DFT results

[PBEsol] ordered CdSn0.5Si0.5Bi2 in I-42m, #121: lowest zone-centre optic mode frequency (negative when imaginary) = 10.71 cm-1